Calculated properties

Task: estimate the r²SCAN+rVV10 result for a surface Ga atom (bonded to H and 3 O; 0.1 Å above the adsorbate-free surface's top heavy atom) beside reacted SiH4 (split into SiH3 (on O) and H (on Ga)) on clean β-Ga₂O₃(010) surface (coverage 0.73 per nm²) (remark: the surface is metastable, as it has a lower form; other products may be lower).
Answer: bond length Ga-H 1.53 Å, shortest bond length Ga-O 1.85 Å and longest bond length Ga-O 1.96 Å